DFT results

Within rev-vdW-DF2 on r2SCAN+rVV10 geometries, single Ti atom on freestanding monolayer 1H-MoTe₂ with a V_Mo defect (remark: not checked against measurements; the top is a crossing of two electronic states; leaving the opening costs more) is found to have a permeation barrier across the sheet, referenced to the lowest-energy site of 5.41 eV.
Within RPBE on r2SCAN+rVV10 geometries, Cr adatom on a free-standing GaSe monolayer containing a single top-layer Se vacancy (remark: not checked against measurements; the highest hop lies on one face, not in the crossing; leaving the opening costs more) is found to have a permeation barrier across the sheet, referenced to the lowest-energy site of 2.31 eV.
one silver atom on a free-standing graphene sheet with a double-vacancy defect was studied in r2SCAN+rVV10 (remark: not checked against measurements; leaving the opening costs more), where its permeation barrier across the sheet, referenced to the lowest-energy site equals 2.11 eV.
Within r2SCAN+rVV10, Ir adatom on a free-standing GaS monolayer containing a single top-layer S vacancy (remark: not checked against measurements; the highest hop lies on one face, not in the crossing) is found to have a permeation barrier across the sheet, referenced to the lowest-energy site of 6.07 eV.
isolated Zn atom on substrate-free 1T-PtS₂ single layer with a cross-layer S vacancy pair on nearest-neighbour top and bottom sites was studied in HSE06+rVV10 on r2SCAN+rVV10 geometries (remark: not checked against measurements; the empty opening is metastable), where its permeation barrier across the sheet, referenced to the lowest-energy site equals 0.97 eV.
Within rev-vdW-DF2 on r2SCAN+rVV10 geometries, single Fe atom on freestanding pristine monolayer GaSe (remark: not checked against measurements) is found to have a permeation barrier across the sheet, referenced to the lowest-energy site of 2.40 eV.
single Hf atom on S-deficient freestanding monolayer 1H-MoS₂, two neighbouring S atoms removed from the top surface was studied in rev-vdW-DF2 on r2SCAN+rVV10 geometries (remark: not checked against measurements; leaving the opening costs more), where its permeation barrier across the sheet, referenced to the lowest-energy site equals 3.78 eV.
Within rev-vdW-DF2 on r2SCAN+rVV10 geometries, one Au atom on an ideal, vacancy-free hexagonal bilayer SiO₂ film (free-standing) (remark: not checked against measurements) is found to have a permeation barrier across the sheet, referenced to the lowest-energy site of 0.80 eV.